BeCdSn2As4 (space group I-4)
functional: GGA-PBEsol
G$_{VRH}$: 31.25 GPa
modulus of elasticity (Hill average): 79.96 GPa
elastic constant C$_{11}$: 86.93 GPa
elastic constant C$_{12}$: 47.03 GPa
elastic constant C$_{13}$: 46.06 GPa
elastic constant C$_{33}$: 91.62 GPa

Mg$_2$AuZn$_3$ (space group R-3m)
functional: PET-OMat-S (machine-learned potential)
G$_{VRH}$: 35.22 GPa
modulus of elasticity (Hill average): 91.25 GPa
elastic constant C$_{11}$: 120.0 GPa
elastic constant C$_{12}$: 44.56 GPa
elastic constant C$_{13}$: 52.73 GPa
elastic constant C$_{33}$: 131.6 GPa